Calculated properties

When Co3Ag2 in P3m1 is calculated with HSE06 (remark: doubtful: the run may have ended in a false, metastable or unconverged electronic or spin state), the DOS within ~0.4 eV of E_F is 0.345 states/eV per atom and the near-E_F spin polarization is -37.82 %. When a neutral Hg vacancy defect (v(Hg)) in SrHgSn in Cmc2₁, no. 36 (24-atom cell) is calculated with PBEsol, the mean outward NN displacement Δr around the defect is -0.067 angstrom and the largest displacement of a host atom is 0.235 angstrom. We ran PET-MAD-S 1.6 (machine-learned potential) on Si incorporated on the Al sublattice (Si(Al)) (5-fold site) in CaZn₂Al₂ in Cmme, no. 67 (1 in 12) and found that its ΔE_sub is -0.31 eV. We ran PBEsol on the (110) surface of BaCd2 in Imma (4.4 Å film) and found that its work function φ is 1.83 eV. When a (001)-oriented film of YbPdZn (about 8 Å thick, with Ce for the outermost Yb) is calculated with PBEsol, the near-E_F spin polarization is 56.93 % and the max. atomic spin moment m_s is 0.919 Bohr magnetons. When Ga incorporated on the Zn sublattice (Ga(Zn)) in Ti₃WZn₂ in P4/mmm, no. 123 (1 in 8) is calculated with PBEsol, the DOS within ~0.4 eV of E_F is 0.830 states/eV per atom. When a neutral Rh-on-S antisite defect (Rh(S)) in PdRh₂S₄ in I4₁/amd, no. 141 (28-atom cell) is calculated with PBEsol, the DOS within ~0.4 eV of E_F is 0.723 states/eV per atom. We ran optB88-vdW on the (10-11) surface of Pt2Ag in P-3m1 (13.6 Å film) and found that its work function φ is 5.44 eV. When HfZrTaSe₆ in Cm, no. 8 is calculated with rVV10, the E_form is -1.08 eV/atom. We ran SCAN+rVV10 on a neutral Zn-on-Al antisite defect (Zn(Al)) in Zn₂CrAl₃O₈ in R3̄m, no. 166 (28-atom cell, from the pure elements) (remark: doubtful: it includes the strain energy of another functional's geometry) and found that its E_form is 5.78 eV. We ran r2SCAN+D3(BJ)-ATM on the (100) surface of Ba8Au2P in C2/m (13.2 Å film) (remark: doubtful: it includes the strain energy of another functional's geometry) and found that its E_surf is 0.30 J/m^2. We ran PBEsol on B4CO4 in I-4 and found that its E_form is -1.79 eV/atom. When the (110) surface of CoFe in Pm-3m (7.9 Å film) is calculated with LDA, the E_surf is 2.83 J/m^2. When MgTiPtPd in F4̄3m, no. 216 is calculated with HSE06, the DOS within ~0.4 eV of E_F is 0.562 states/eV per atom. When a neutral O vacancy defect (v(O)) (next to 2 Co) in Ba₂LaCo₂TaO₈ in P4/mmm, no. 123 (28-atom cell) is calculated with vdW-DF2, the DOS within ~0.4 eV of E_F is 0.446 states/eV per atom, the near-E_F spin polarization is -68.42 %, the total spin magnetic moment of the cell is 7.625 Bohr magnetons and the max. atomic spin moment m_s is 1.905 Bohr magnetons. When N substituting for B (site 2 of 5) in MgB7 in C2/m (1 in 56) is calculated with HSE06, the ΔE_sub is 0.41 eV. We ran PBEsol on a (101̄1)-oriented surface of InGeBr₃ in R3̄, no. 148 (12.2 Å film) and found that its E_vac − E_VBM is 5.24 eV. We ran HSE06 on Sn₄Si₄CGe₇ in Cm, no. 8 and found that its calculated energy separation between the highest filled and lowest empty states is 0.000 eV. When TiAl₃ in Fmmm, no. 69 is calculated with PET-OMAD-S (machine-learned potential), the volume per atom is 15.6 Å³/atom. We ran mBEEF on a neutral K vacancy in CsKNaP in P-3m1 (32-atom cell, from the pure elements) (remark: doubtful: it includes the strain energy of another functional's geometry) and found that its E_form is 1.16 eV. We ran r2SCAN-L on N substituting for C (site 1 of 2) in Hf4AlC3 in P63/mmc (16.7% N) and found that its DOS within ~0.4 eV of E_F is 0.276 states/eV per atom. We ran r2SCAN on a (101̄0)-oriented surface of YAgSe₂ in P3̄m1, no. 164 (13.9 Å film) and found that its electron affinity χ is 4.07 eV. When a (110)-oriented surface of Y₆AsN₂S₂ in C2/m, no. 12 (10.6 Å film) is calculated with HSE06, the work function φ is 2.80 eV. When a (100)-oriented surface of ordered Hg₀.₇₅Zn₀.₂₅Te in I4̄2m, no. 121 (12.8 Å film) is calculated with HSE06 (remark: doubtful: it includes the strain energy of another functional's geometry), the E_surf is 0.36 J/m^2.